Calculations on Fe_{Cr} in TiCr (space group P63/mmc) (sublattice concentration 1/18) with MACE-MPA-0 (machine-learned potential) yield a substitution energy of -0.53 eV.

With r2SCAN+SOC, we obtain for In_{Sn} in Ca5Sn2Sb (space group Fmmm) (sublattice concentration 1/8) (remark: doubtful: it includes the strain energy of another functional's geometry) a substitution energy of 0.80 eV.

With AM05, we obtain for the (001) surface of MgRuO4 (space group P2/c) (10.1 Å film) a calculated E_g of 0.00 eV.

With PBEsol+DMFT, we obtain for Ga_{Si} (next to 8 Fe and 2 Si) in Fe5Si3 (space group I4/mcm) (sublattice concentration 1/12) a maximum long-time d-shell magnetic moment in the paramagnetic phase of 0.974 μB and a maximum instantaneous local moment of a d shell of 1.931 μB.

With TASK, we obtain for a sheet of MoReS4 an ionization potential of 4.86 eV.

Calculations on Sr8Ir4Co3Pt (space group R3m) with r²SCAN (remark: doubtful: it includes the strain energy of another functional's geometry) yield a ΔE_mix vs. R3m Sr2IrPt and R3m Sr2IrCo of 2.441 meV/atom.

Calculations on neutral V_{Sn} in AuCu2Sn3 (space group R-3c) (24-atom supercell) with HSE yield a DOS within ~0.4 eV of E_F of 0.307 states/eV per atom.

Calculations on Ni6In2Sn3Sb (space group Pmm2) with GGA-PBEsol yield a formation enthalpy of -0.25 eV atom⁻¹.